First-principles data

Crystal & Case & Method & Remark & Result \\
\hline
TiO2 in the rutile structure with Er on 2 of the Ti sites and 1 O site left vacant in 8 formula units & lowest-energy ordering found, stress-free Imm2 structure, ideal rutile setting with a ≤ b, clamped single-domain response at 0 K & DFT-PBEsol & the same calculation in r2SCAN+rVV10 missed its lab check; undoped rutile TiO2 comes out much too soft & average total (electronic + ionic) dielectric constant 34.9; static k-value in the a direction 30.9; static permittivity εb 30.9; total (ionic + electronic) dielectric constant in the c direction 42.8 \\
polar orthorhombic HfO2 doped with 6.25% Ce (cation-site basis), dopant-ordered by filling adjacent cation planes perpendicular to the Pca2_1 c axis in turn & variable-cell relaxation to zero stress, Hf30Ce2O64 supercell & DFT-HSE06 & - & orientationally averaged static dielectric constant, clamped cell 22.0; εa at fixed strain (static, long axis) 19.3; static relative permittivity εr along the b axis at constant strain 23.6; polar-axis (c) static dielectric constant, strain-clamped 23.2 \\
a (100) superlattice of rutile TiO2 and GeO2 & 7 and 1 cation planes in turn, stress-free, space group P2/m, the ideal rutile cell's axes, single domain at 0 K and fixed strain & DFT-PBEsol & the same calculation in r2SCAN+rVV10 missed its lab check; undoped rutile TiO2 comes out much too soft & average total (electronic + ionic) dielectric constant 316; ε⊥(ω = 0) normal to the layers 97.5; static k-value in the a direction 97.6; static permittivity εb 147; total (ionic + electronic) dielectric constant in the c direction 700 \\
perovskite (BaTiO3)_8 containing 4 substitutional Zr at Ti positions & one quasi-random cell, stress-free, space group Cc, pseudocubic axes a ≤ b ≤ c, single domain at 0 K and fixed strain & DFT (LDA) & the same calculation in r2SCAN+rVV10 missed its lab check; the cell is polar, so this may be a frozen ferroelectric's response & average total (electronic + ionic) dielectric constant 80.0; static k-value in the a direction 70.8; static permittivity εb 84.6; total (ionic + electronic) dielectric constant in the c direction 84.6 \\
P42/nmc ZrO2 containing 6.25 cation% Al, compensating O vacancies on 1.56% and further uncompensated O vacancies on 3.12% of the O sites & no applied stress, one SQS realization with cell contents Zr30Al2O61 & DFT-r2SCAN & the same calculation in r2SCAN+rVV10 missed its lab check & orientationally averaged static dielectric constant, clamped cell 43.0; lowest principal low-frequency permittivity at constant strain, electronic plus ionic 20.2; intermediate principal value of the clamped static dielectric tensor 49.1; largest principal static relative permittivity ε^S 59.8 \\
ZrO2 (Pca2₁) doped with Ti at 12.5% of the cation sublattice & (111)-oriented film at +2% biaxial strain, single Zr28Ti4O64 special quasirandom structure & DFT-PBEsol & not checked against measurements & orientationally averaged static dielectric constant, clamped cell 37.9; static dielectric constant normal to the film at fixed strain 40.3; ε∞ (mean) 5.68; εa at fixed strain (static, long axis) 25.3; static relative permittivity εr along the b axis at constant strain 40.8; polar-axis (c) static dielectric constant, strain-clamped 47.7 \\
polar Pca2₁ phase of HfO2 with 3.12 cat.% Ba and compensating vacancies on 1.56% of O sites & (001)-oriented film at 0% biaxial strain, single Hf31BaO63 special quasirandom structure & DFT-PBEsol & not checked against measurements & orientationally averaged static dielectric constant, clamped cell 22.6; static dielectric constant normal to the film at fixed strain 23.2; ε∞ (mean) 5.11; εa at fixed strain (static, long axis) 20.5; static relative permittivity εr along the b axis at constant strain 24.2; polar-axis (c) static dielectric constant, strain-clamped 23.2 \\
Hf0.5Zr0.5O2 (Pca2₁) doped with Ti at 12.5% of the cation sublattice & no applied stress, one SQS realization with cell contents Hf14Zr14Ti4O64 & DFT-HSE06 & - & orientationally averaged static dielectric constant, clamped cell 31.9; εa at fixed strain (static, long axis) 23.3; static relative permittivity εr along the b axis at constant strain 34.6; polar-axis (c) static dielectric constant, strain-clamped 37.9 \\
monoclinic (P21/c) Hf0.5Zr0.5O2 with Mn on 3.12% of the cation sites and compensating vacancies on 1.56% of the O sites & stress-free, one quasi-random Zr16Hf15MnO63 cell & DFT-r2SCAN & - & orientationally averaged static dielectric constant, clamped cell 18.7; lowest principal low-frequency permittivity at constant strain, electronic plus ionic 15.7; intermediate principal value of the clamped static dielectric tensor 19.5; largest principal static relative permittivity ε^S 20.9 \\
O-deficient, N-doped tetragonal ZrO2 (P42/nmc) with 3.12% N on anion sites and 1.56% compensating vacancies on O sites & epitaxially matched to polar-phase (001) at 0% in-plane biaxial strain, oriented to minimize its own energy, Zr32O61N2 cell & DFT (LDA) & the same calculation in r2SCAN+rVV10 missed its lab check & orientationally averaged static dielectric constant, clamped cell 42.2; zero-frequency out-of-plane permittivity, strain-clamped, with in-plane fourfold axis 52.1; lowest principal low-frequency permittivity at constant strain, electronic plus ionic 21.0; intermediate principal value of the clamped static dielectric tensor 49.0; largest principal static relative permittivity ε^S 56.5 \\
vacancy-compensated Al-doped ZrO2 (monoclinic, P21/c) with 6.25% Al on cation sites and 1.56% vacancies on O sites & epitaxially strained to the (001) plane of the polar phase at -3% biaxial strain, in its own lowest-energy orientation, single Zr30Al2O63 SQS & r2SCAN+rVV10 & not checked against measurements & orientationally averaged static dielectric constant, clamped cell 18.7; clamped static out-of-plane κ for the long axis along the film normal and the 2-fold axis in the film plane 15.9; ε∞ (mean) 4.81; lowest principal low-frequency permittivity at constant strain, electronic plus ionic 15.5; intermediate principal value of the clamped static dielectric tensor 19.4; largest principal static relative permittivity ε^S 21.2 \\
TiO2 anatase & (001) film clamped to the lattice of LaNiO3, space group I41/amd, the ideal anatase cell's axes a ≤ b, single domain at 0 K and fixed strain & DFT-PBEsol & the same calculation in r2SCAN+rVV10 missed its lab check & average total (electronic + ionic) dielectric constant 60.7; static out-of-plane permittivity 29.3; static k-value in the a direction 76.3; static permittivity εb 76.3; total (ionic + electronic) dielectric constant in the c direction 29.3 \\
ZrO2 with the monoclinic P21/c structure and dual cation substitution by La (6.25%) and Nb (6.25%) & epitaxially strained to the (001) plane of the polar phase at 0% biaxial strain, in its own lowest-energy orientation, single Zr28La2Nb2O64 SQS & r2SCAN+rVV10 & not checked against measurements & orientationally averaged static dielectric constant, clamped cell 21.7; clamped static out-of-plane κ for the long axis along the film normal and the 2-fold axis in the film plane 17.7; ε∞ (mean) 5.00; lowest principal low-frequency permittivity at constant strain, electronic plus ionic 17.3; intermediate principal value of the clamped static dielectric tensor 23.5; largest principal static relative permittivity ε^S 24.3 \\
tetragonal (P42/nmc) HfO2 with Y on 6.25% of the cation sites, Si on 3.12% of the cation sites and compensating vacancies on 1.56% of the O sites & stress-free, one quasi-random Hf29Y2SiO63 cell & DFT-HSE06 & the same calculation in r2SCAN+rVV10 missed its lab check; the tetragonal cell is distorted, and is tetragonal only on average & orientationally averaged static dielectric constant, clamped cell 29.2; lowest principal low-frequency permittivity at constant strain, electronic plus ionic 21.0; intermediate principal value of the clamped static dielectric tensor 30.8; largest principal static relative permittivity ε^S 35.8 \\
perovskite SrTiO3 with 4 Ca for Sr in 8 formula units & one quasi-random cell, (001) film clamped to the lattice of SrVO3, space group Pm, pseudocubic axes a ≤ b, single domain at 0 K and fixed strain & DFT (LDA) & the same calculation in r2SCAN+rVV10 missed its lab check; the perovskite cell's tilts and polarity may come from its cation order; for one orientation of the dopants; the cell is polar, so this may be a frozen ferroelectric's response; omits the quantum motion that keeps real SrTiO3 non-polar & average total (electronic + ionic) dielectric constant 93.9; static out-of-plane permittivity 70.3; static k-value in the a direction 104; static permittivity εb 107; total (ionic + electronic) dielectric constant in the c direction 70.3 \\
HfO2 (polar orthorhombic, Pca2_1) co-doped with Al on 6.25% and Y on 6.25% of cation sites, with charge-compensating vacancies on 3.12% of the O sublattice & no applied stress, one SQS realization with cell contents Hf28Al2Y2O62 & DFT-HSE06 & the polar phase is strongly distorted; the cell is held, and may deform if free & orientationally averaged static dielectric constant, clamped cell 25.8; εa at fixed strain (static, long axis) 18.8; static relative permittivity εr along the b axis at constant strain 27.6; polar-axis (c) static dielectric constant, strain-clamped 31.2 \\
rutile TiO2 with 2 N for O and 1 O vacancy in 16 formula units & lowest arrangement found, stress-free, space group Cm, the ideal rutile cell's axes a ≤ b, single domain at 0 K and fixed strain & DFT (LDA) & the same calculation in r2SCAN+rVV10 missed its lab check; the cell is polar, so this may be a frozen ferroelectric's response; undoped rutile TiO2 comes out much too soft & average total (electronic + ionic) dielectric constant 225; static k-value in the a direction 156; static permittivity εb 156; total (ionic + electronic) dielectric constant in the c direction 361 \\
Al/P co-substituted rutile TiO2 (1 Al and 1 P per 8 f.u., each replacing one Ti) & lowest-energy configuration found, relaxed to zero stress, space group P1, ideal rutile axes with a ≤ b, single domain at 0 K and constant strain & DFT (LDA) & the same calculation in r2SCAN+rVV10 missed its lab check; the cell is polar, so this may be a frozen ferroelectric's response; undoped rutile TiO2 comes out much too soft & average total (electronic + ionic) dielectric constant 41.7; static k-value in the a direction 33.9; static permittivity εb 40.9; total (ionic + electronic) dielectric constant in the c direction 50.5 \\
tetragonal (P42/nmc) phase of HfO2 doped with Sc on 12.5% of cation sites, with 3.12% of the O sites vacant for charge compensation & epitaxially strained to the (111) plane of the polar phase at -2% biaxial strain, in its own lowest-energy orientation, single Hf28Sc4O62 SQS & DFT (LDA) & the same calculation in r2SCAN+rVV10 missed its lab check; the tetragonal cell is distorted, and is tetragonal only on average & orientationally averaged static dielectric constant, clamped cell 28.1; static permittivity normal to the film at fixed strain, with its fourfold axis at about 55° to the film's normal 30.0; lowest principal low-frequency permittivity at constant strain, electronic plus ionic 22.2; intermediate principal value of the clamped static dielectric tensor 27.9; largest principal static relative permittivity ε^S 34.1 \\
cation–anion co-doped tetragonal ZrO2 (P42/nmc) with Ga on 6.25% of cation sites and F on 3.12% of anion sites & no applied stress, one SQS realization with cell contents Zr30Ga2O62F2 & r2SCAN+rVV10 & this method missed its lab check & orientationally averaged static dielectric constant, clamped cell 40.5; lowest principal low-frequency permittivity at constant strain, electronic plus ionic 17.8; intermediate principal value of the clamped static dielectric tensor 42.7; largest principal static relative permittivity ε^S 61.1 \\
ZrO2 with the monoclinic P21/c structure and dual cation substitution by Ga (6.25%) and Ta (6.25%) & no applied stress, one SQS realization with cell contents Zr28Ga2Ta2O64 & DFT-PBEsol & - & orientationally averaged static dielectric constant, clamped cell 21.1; lowest principal low-frequency permittivity at constant strain, electronic plus ionic 17.4; intermediate principal value of the clamped static dielectric tensor 22.1; largest principal static relative permittivity ε^S 23.9 \\
tetragonal (P42/nmc) phase of Hf0.5Zr0.5O2 doped with Ga on 12.5% of cation sites, with 3.12% of the O sites vacant for charge compensation & epitaxially strained to the (111) plane of the polar phase at -2% biaxial strain, in its own lowest-energy orientation, single Hf14Zr14Ga4O62 SQS & r2SCAN+rVV10 & this method missed its lab check; the tetragonal cell is distorted, and is tetragonal only on average; linear only in small fields & orientationally averaged static dielectric constant, clamped cell 25.7; static permittivity normal to the film at fixed strain, with its fourfold axis at about 55° to the film's normal 28.0; lowest principal low-frequency permittivity at constant strain, electronic plus ionic 24.0; intermediate principal value of the clamped static dielectric tensor 24.4; largest principal static relative permittivity ε^S 28.8 \\
tetragonal (P42/nmc) HfO2 with Al on 12.5% of the cation sites and compensating vacancies on 3.12% of the O sites, with the dopants clustered on neighbouring sites & stress-free, Hf28Al4O62 cell & r2SCAN+rVV10 & this method missed its lab check; the tetragonal cell is distorted, and is tetragonal only on average & orientationally averaged static dielectric constant, clamped cell 26.6; lowest principal low-frequency permittivity at constant strain, electronic plus ionic 17.2; intermediate principal value of the clamped static dielectric tensor 28.1; largest principal static relative permittivity ε^S 34.6 \\
monoclinic (P21/c) HfO2 with Y on 6.25% of the cation sites and compensating vacancies on 1.56% of the O sites & clamped to the polar phase's (001) plane at +1% biaxial strain, in its own lowest orientation, one quasi-random Hf30Y2O63 cell & DFT-r2SCAN & not checked against measurements & orientationally averaged static dielectric constant, clamped cell 18.2; clamped static out-of-plane κ for the long axis along the film normal and the 2-fold axis in the film plane 15.4; ε∞ (mean) 4.51; lowest principal low-frequency permittivity at constant strain, electronic plus ionic 15.1; intermediate principal value of the clamped static dielectric tensor 19.7; largest principal static relative permittivity ε^S 19.9 \\
P21/c Hf0.5Zr0.5O2 with N substituting on 3.12% of anion sites, charge-balanced by O vacancies at 1.56% site concentration & epitaxially strained to the (001) plane of the polar phase at +2% biaxial strain, in its own lowest-energy orientation, single Hf16Zr16O61N2 SQS & DFT-r2SCAN & not checked against measurements & orientationally averaged static dielectric constant, clamped cell 18.8; εr,⊥ (static, clamped), long axis and twofold axis in the film's plane 20.8; ε∞ (mean) 4.76; lowest principal low-frequency permittivity at constant strain, electronic plus ionic 16.3; intermediate principal value of the clamped static dielectric tensor 19.4; largest principal static relative permittivity ε^S 20.9 \\
polar orthorhombic (Pca21) ZrO2 with Al on 6.25% of the cation sites, Gd on 6.25% of the cation sites and compensating vacancies on 3.12% of the O sites & stress-free, one quasi-random Zr28Al2Gd2O62 cell & r2SCAN+rVV10 & a more distorted form of the stress-free polar phase is lower & orientationally averaged static dielectric constant, clamped cell 25.5; εa at fixed strain (static, long axis) 20.0; static relative permittivity εr along the b axis at constant strain 27.2; polar-axis (c) static dielectric constant, strain-clamped 29.2 \\
(111)-oriented SrTiO3/CaHfO3 perovskite superlattice & 1 and 1 cation planes in turn, stress-free, space group Pc, pseudocubic axes a ≤ b ≤ c, single domain at 0 K and fixed strain & DFT (LDA) & the same calculation in r2SCAN+rVV10 missed its lab check; the cell is polar, so this may be a frozen ferroelectric's response; omits the quantum motion that keeps real SrTiO3 non-polar & average total (electronic + ionic) dielectric constant 45.2; ε⊥(ω = 0) normal to the layers 44.4; static k-value in the a direction 48.6; static permittivity εb 43.5; total (ionic + electronic) dielectric constant in the c direction 43.5 \\
vacancy-compensated Pb-doped Hf0.5Zr0.5O2 (monoclinic, P21/c) with 6.25% Pb on cation sites and 3.12% vacancies on O sites & no applied stress, one SQS realization with cell contents Hf15Zr15Pb2O62 & DFT-r2SCAN & - & orientationally averaged static dielectric constant, clamped cell 20.2; lowest principal low-frequency permittivity at constant strain, electronic plus ionic 17.1; intermediate principal value of the clamped static dielectric tensor 21.6; largest principal static relative permittivity ε^S 22.1 \\
vacancy-compensated Nd-doped HfO2 (monoclinic, P21/c) with 6.25% Nd on cation sites and 1.56% vacancies on O sites & epitaxially strained to the (001) plane of the polar phase at +2% biaxial strain, in its own lowest-energy orientation, single Hf30Nd2O63 SQS & DFT-r2SCAN & not checked against measurements & orientationally averaged static dielectric constant, clamped cell 18.2; εr,⊥ (static, clamped), long axis and twofold axis in the film's plane 20.6; ε∞ (mean) 4.50; lowest principal low-frequency permittivity at constant strain, electronic plus ionic 15.5; intermediate principal value of the clamped static dielectric tensor 18.5; largest principal static relative permittivity ε^S 20.7 \\
ZrO2 (polar orthorhombic, Pca2_1) co-doped with Gd on 6.25% and Ge on 3.12% of cation sites, with charge-compensating vacancies on 1.56% of the O sublattice & no applied stress, one SQS realization with cell contents Zr29Gd2GeO63 & DFT-HSE06 & - & orientationally averaged static dielectric constant, clamped cell 26.9; εa at fixed strain (static, long axis) 21.4; static relative permittivity εr along the b axis at constant strain 27.6; polar-axis (c) static dielectric constant, strain-clamped 31.6 \\
vacancy-compensated Y-doped Hf0.5Zr0.5O2 (monoclinic, P21/c) with 12.5% Y on cation sites and 3.12% vacancies on O sites & epitaxially strained to the (111) plane of the polar phase at +2% biaxial strain, in its own lowest-energy orientation, single Hf14Zr14Y4O62 SQS & DFT-r2SCAN & not checked against measurements & orientationally averaged static dielectric constant, clamped cell 19.6; clamped out-of-plane static dielectric constant, long axis tilted ~55° and 2-fold axis ~55° from the film normal, the normal lying within the obtuse angle 20.0; ε∞ (mean) 4.67; lowest principal low-frequency permittivity at constant strain, electronic plus ionic 16.9; intermediate principal value of the clamped static dielectric tensor 20.2; largest principal static relative permittivity ε^S 21.6 \\
rutile TiO2 supercell (8 formula units) containing 1 interstitial H plus 1 Bi substituting for Ti & lowest-energy configuration found, relaxed to zero stress, space group P1, ideal rutile axes with a ≤ b, single domain at 0 K and constant strain & DFT-PBEsol & the same calculation in r2SCAN+rVV10 missed its lab check; the cell is polar, so this may be a frozen ferroelectric's response; undoped rutile TiO2 comes out much too soft & average total (electronic + ionic) dielectric constant 57.0; static k-value in the a direction 47.5; static permittivity εb 52.7; total (ionic + electronic) dielectric constant in the c direction 70.8 \\